Computed values

hydroxylated hexagonal La2O3(0001) surface at a coverage of 10.0 OH nm⁻², surface O atom (bonded to O and 3 La; 2.7 Å below the adsorbate-free surface's top heavy atom) beside reacted XeF2 (split into Xe (with no bond to the surface) and 2 × F (on La)), surface coverage 0.83 nm⁻² | r2SCAN+rVV10 (remark: one of several forms of this termination; the surface is metastable, as it has a lower form; other products may be lower) | bond length O-O 1.46 Å | shortest bond length O-La 2.41 Å | longest bond length O-La 2.56 Å
bare In0.5Ga0.5As (110) substrate, O atom (bonded to O, and to Ga and In of the surface) of intact adsorbed O2, surface coverage 0.69 nm⁻² | r2SCAN+rVV10 (remark: the alloy is an ordered stand-in; a bond of the surface opens) | bond length O-O 1.50 Å | bond length O-Ga (to the surface) 1.91 Å | bond length O-In (to the surface) 2.39 Å | height above the adsorbate-free surface's top heavy atom -1.3 Å